{"compound": "Cs2Ge2Se5", "space_group": "#14", "method": "HSE06 hybrid DFT", "calculated bandgap [eV]": 2.95}
{"compound": "CrCo6Sn", "space_group": "P4/mmm", "method": "BLYP+SOC", "electronic density of states near the Fermi level (within about 0.2 eV) [states/eV per atom]": 1.079, "highest spin moment of any atom [μ_B]": 0.001}
{"compound": "AlCd2LiTe4", "space_group": "#121", "method": "DFT (PBEsol)", "compression modulus [GPa]": 35}
{"compound": "Sn4VSe10", "space_group": "#164", "method": "rVV10", "volume per atom [Å3/atom]": 25.9}
{"compound": "SnRaLiNaTe4", "space_group": "#82", "method": "HSE06 hybrid DFT", "calculated Eg^dir [eV]": 1.710, "median energy of optical transitions [eV]": 5.225}
{"compound": "ordered Al0.6In0.4N", "space_group": "#71", "method": "r2SCAN meta-GGA", "volume per atom [Å3/atom]": 10.2}
{"compound": "Pt3Ni5Ge3Si5", "space_group": "Cm", "system": "at 9 GPa", "method": "DFT (PBEsol)", "electronic density of states near the Fermi level (within about 0.4 eV) [states/eV per atom]": 0.291}
{"compound": "BiScNa2Se2S2", "space_group": "#10", "system": "+1.5% biaxial strain in (001), no Poisson relaxation", "method": "DFT (PBEsol)", "calculated bandgap [eV]": 1.60}